First-principles data

InSb2Se [C2/m] / optB86b-vdW / density 6.24 g cm⁻³ / energy above the convex hull of competing phases 61 meV per atom / DOS at the Fermi level 0.22 per eV per atom
Li2SrSiTe4 [P3121] / r²SCAN+rVV10 / density 4.27 g cm⁻³ / energy above the convex hull of competing phases 33 meV per atom / energy of cohesion 3.46 eV per atom
CoGaV3Se8 (cobalt gallium vanadium selenide) [R3m] / r2SCAN / density 5.68 g cm⁻³ / energy above the convex hull of competing phases -2 meV per atom / energy of cohesion 4.01 eV per atom
intermetallic Y2Zr3Ru2 [C2/c] / r2SCAN / density 6.69 g cm⁻³ / energy above the convex hull of competing phases 126 meV per atom / energy of cohesion 5.70 eV per atom / DOS at the Fermi level 1.06 per eV per atom
intermetallic NiRh2Be6 [P-3m1] / r2SCAN / density 6.24 g cm⁻³ / energy above the convex hull of competing phases 79 meV per atom / energy of cohesion 4.70 eV per atom / DOS at the Fermi level 0.33 per eV per atom
intermetallic Pd2Pt [C2/m] / optB86b-vdW / density 15.03 g cm⁻³ / energy above the convex hull of competing phases 2 meV per atom / DOS at the Fermi level 2.18 per eV per atom
CsNiO2 (cesium nickel oxide) [P6/mmm] / r²SCAN+U / density 4.69 g cm⁻³ / energy above the convex hull of competing phases 106 meV per atom
FeRhO3 (iron rhodium oxide) [R-3] / r²SCAN+U / density 6.57 g cm⁻³ / energy above the convex hull of competing phases 45 meV per atom
HgAlSi5As3 [P1] / r²SCAN+rVV10 / density 4.48 g cm⁻³ / energy above the convex hull of competing phases 91 meV per atom / energy of cohesion 3.85 eV per atom
Hf3N4H [P4mm] / r2SCAN / density 11.11 g cm⁻³ / energy above the convex hull of competing phases 137 meV per atom / energy of cohesion 6.62 eV per atom / DOS at the Fermi level 0.12 per eV per atom
potassium hexafluoronickelate(IV) [P63mc] / r2SCAN / density 3.31 g cm⁻³ / energy above the convex hull of competing phases 5 meV per atom / energy of cohesion 3.76 eV per atom
Ni3GeSi5 [P3m1] / r2SCAN / density 5.36 g cm⁻³ / energy above the convex hull of competing phases 45 meV per atom / energy of cohesion 4.86 eV per atom / DOS at the Fermi level 0.26 per eV per atom